DFT results

## Mg4H5F3 (Imm2)
GGA-PBE results
directional harmonic mean hole mass ⟨1/m_h*⟩⁻¹: 1.353 m_e
alloy formation enthalpy from the P42/mnm parent compounds MgF2 and MgH2: 21.50 meV per atom

## vacancy-ordered double perovskite cesium hexachlorotellurate(IV)
r2SCAN+rVV10 results
directional harmonic mean hole mass ⟨1/m_h*⟩⁻¹: 1.960 m_e

## CuPt-ordered GaAlAs2 (R3m)
PBE+D3(BJ) results
directional harmonic mean hole mass ⟨1/m_h*⟩⁻¹: 0.227 m_e

## NaCl-type strontium monotelluride
GGA-PBEsol results
directional harmonic mean hole mass ⟨1/m_h*⟩⁻¹: 0.328 m_e
G_Hill: 21.92 GPa
isotropic Young's modulus in the Voigt–Reuss–Hill (VRH) scheme: 54.61 GPa
C11: 86.60 GPa
C12: 10.35 GPa

## wurtzite gallium monophosphide
rSCAN results
directional harmonic mean hole mass ⟨1/m_h*⟩⁻¹: 0.275 m_e
experiment: GaP (sphalerite, F-43m): hole mass = 0.67 m_e

## InB3N4 (#215)
GGA-PBEsol results
remark: doubtful
directional harmonic mean hole mass ⟨1/m_h*⟩⁻¹: 1.043 m_e

## Al3PAs2 (I-4m2)
GGA-PBEsol results
directional harmonic mean hole mass ⟨1/m_h*⟩⁻¹: 0.268 m_e
G_Hill: 41.46 GPa
isotropic Young's modulus in the Voigt–Reuss–Hill (VRH) scheme: 105.4 GPa
C11: 140.9 GPa
C12: 32.33 GPa

## KBiS2 (R-3m), on the lattice of TlBiS2
r²SCAN results
remark: doubtful
directional harmonic mean hole mass ⟨1/m_h*⟩⁻¹: 1.666 m_e

## fluorite CdF2 (Fm-3m)
PBE+SOC results
remark: doubtful
directional harmonic mean hole mass ⟨1/m_h*⟩⁻¹: 2.773 m_e

## Zn2STe (#115), +1.2% biaxial strain in the (001) plane
GGA-PBEsol results
directional harmonic mean hole mass ⟨1/m_h*⟩⁻¹: 0.229 m_e
G_Hill: 27.55 GPa
isotropic Young's modulus in the Voigt–Reuss–Hill (VRH) scheme: 71.59 GPa
C11: 104.5 GPa
C12: 28.19 GPa

## LiO3Br (R3m)
LAK results
directional harmonic mean hole mass ⟨1/m_h*⟩⁻¹: 1.043 m_e

## sodium antimony hexafluoride (#225), -1.5% uniaxial strain along [111]
GGA-PBEsol results
remark: doubtful
directional harmonic mean hole mass ⟨1/m_h*⟩⁻¹: 5.128 m_e

## SrAlGeH (#156), +2% biaxial strain in the (0001) plane
GGA-PBEsol results
directional harmonic mean hole mass ⟨1/m_h*⟩⁻¹: 0.719 m_e
G_Hill: 39.67 GPa
isotropic Young's modulus in the Voigt–Reuss–Hill (VRH) scheme: 92.04 GPa
C11: 126.8 GPa
C12: 28.32 GPa

## half-Heusler LiZnAs (F-43m)
GGA-PBEsol results
directional harmonic mean hole mass ⟨1/m_h*⟩⁻¹: 0.114 m_e

## MgZnO2 (#123), +1.2% biaxial strain in the (001) plane
MS2 results
directional harmonic mean hole mass ⟨1/m_h*⟩⁻¹: 0.740 m_e
strain energy: 2.347 meV per atom
avg. in-plane stress (+ = tension): 2.914 GPa

## KO3Br (#160)
LDA results
directional harmonic mean hole mass ⟨1/m_h*⟩⁻¹: 1.044 m_e

## Ga4AsP3 (#215)
GGA-PBEsol results
directional harmonic mean hole mass ⟨1/m_h*⟩⁻¹: 0.176 m_e
G_Hill: 50.56 GPa
isotropic Young's modulus in the Voigt–Reuss–Hill (VRH) scheme: 125.5 GPa
highest Γ-point phonon frequency of the simulation cell: 350.3 cm-1
alloy formation enthalpy from the F-43m parent compounds GaAs and GaP: 6.413 meV per atom
Poisson's ratio ν_H in the Hill approximation: 0.241

## scandium(III) fluoride (#221)
MS2 results
remark: doubtful
directional harmonic mean hole mass ⟨1/m_h*⟩⁻¹: 3.748 m_e

## zinc-blende indium monophosphide (#216)
GLLB-SC results
directional harmonic mean hole mass ⟨1/m_h*⟩⁻¹: 0.180 m_e
experiment: hole mass = 0.4 m_e (298 K)

## cubic zinc(II) sulfide
PBE+D4+U results
directional harmonic mean hole mass ⟨1/m_h*⟩⁻¹: 0.406 m_e
experiment: hole mass = 0.59 m_e (zincblende, 300 K)

## LiMgAs (#216), at 10 GPa
MS2 results
directional harmonic mean hole mass ⟨1/m_h*⟩⁻¹: 0.352 m_e

## rock-salt strontium monoselenide, -1.6% uniaxial strain along [110]
revPBE results
directional harmonic mean hole mass ⟨1/m_h*⟩⁻¹: 0.452 m_e
strain energy: 1.577 meV per atom
uniaxial normal stress (compression negative): -0.944 GPa

## rock-salt strontium monoxide
GGA-PBEsol results
directional harmonic mean hole mass ⟨1/m_h*⟩⁻¹: 0.805 m_e
G_Hill: 59.48 GPa
isotropic Young's modulus in the Voigt–Reuss–Hill (VRH) scheme: 147.3 GPa
C11: 185.6 GPa
C12: 47.96 GPa
experiment: shear modulus = 59.1 GPa (rock salt, single crystal, 298 K, Hill average from single-crystal constants, ultrasonic pulse), Young's modulus = 146.9 GPa (240 K, Hill average of single-crystal elastic constants), C11 = 173 GPa, C12 = 46 GPa (rocksalt)

## Ga2AlSb3 (#119)
GGA-PBEsol results
directional harmonic mean hole mass ⟨1/m_h*⟩⁻¹: 0.066 m_e

## GaAlP2 (#115), +1% biaxial strain in the (001) plane
WC results
directional harmonic mean hole mass ⟨1/m_h*⟩⁻¹: 0.298 m_e
strain energy: 1.657 meV per atom
avg. in-plane stress (+ = tension): 1.256 GPa

## B3N2P (#119)
optB88-vdW results
remark: doubtful
directional harmonic mean hole mass ⟨1/m_h*⟩⁻¹: 0.305 m_e

## SnSiO4 (#82)
LDA results
remark: doubtful
directional harmonic mean hole mass ⟨1/m_h*⟩⁻¹: 3.920 m_e

## BAlN2 (P3m1)
GGA-PBEsol results
directional harmonic mean hole mass ⟨1/m_h*⟩⁻¹: 0.836 m_e
G_Hill: 143.8 GPa
isotropic Young's modulus in the Voigt–Reuss–Hill (VRH) scheme: 362.5 GPa
C11: 438.6 GPa
C12: 160.3 GPa

## zinc-blende cadmium(II) telluride (#216), +2.4% biaxial strain in the (001) plane, other dimensions held
WC results
directional harmonic mean hole mass ⟨1/m_h*⟩⁻¹: 0.108 m_e
experiment: unstrained CdTe (F-43m): hole mass = 0.72 m_e

## B1 barium monotelluride, +1.5% uniaxial strain along [110]
rSCAN results
directional harmonic mean hole mass ⟨1/m_h*⟩⁻¹: 0.411 m_e
strain energy: 1.103 meV per atom
uniaxial normal stress (compression negative): 0.554 GPa

## Cd3MgS4 (#115)
GGA-PBEsol results
directional harmonic mean hole mass ⟨1/m_h*⟩⁻¹: 0.384 m_e
G_Hill: 17.48 GPa
isotropic Young's modulus in the Voigt–Reuss–Hill (VRH) scheme: 47.83 GPa
C11: 90.71 GPa
C12: 38.34 GPa

## CaAlSiH (P3m1), -2% biaxial strain in the (0001) plane
revPBE+D3(BJ) results
directional harmonic mean hole mass ⟨1/m_h*⟩⁻¹: 0.277 m_e
strain energy: 8.381 meV per atom
avg. in-plane stress (+ = tension): -4.245 GPa